Crystal  Case  Theory  Remark  lg(k/s⁻¹) at 25 °C, reactant already adsorbed
α-quartz SiO2(0001) with 9.7 F per nm²  etch step (*O)2SiF2 + Cl(g) → (*O)SiClF2 + *O• (Cl• breaking the Si-O back bond, from the Si side), 1.44 nm² cell  transition-state theory on rev-vdW-DF2//r²SCAN+rVV10  r2SCAN+rVV10 missed its lab check on barriers; semilocal DFT tends to lower or remove radicals' barriers  -7.9